Simulation summary

## HfO2 [Pca21], pair made of a silicon-on-hafnium substitution and a titanium-on-hafnium substitution, charge -3, spin 3/2, about C1 symmetry, nucleus: O with 1 Si at 1.70 Å and 2 Hf at 2.09 to 2.23 Å, 3.18 Å from the atom with the most spin
HSE06 results
remark: a state with opposed spins is lower; the ground state is unsure; the electron may be partly the host's own
oxygen-17 hyperfine interaction tensor eigenvalue closest to zero: -12.7 MHz
intermediate-magnitude principal value of the ¹⁷O hyperfine tensor: -13.4 MHz
largest-magnitude principal value of the ¹⁷O hyperfine tensor: -19.5 MHz
core spin-polarisation contribution to A_iso(¹⁷O): 1.54 MHz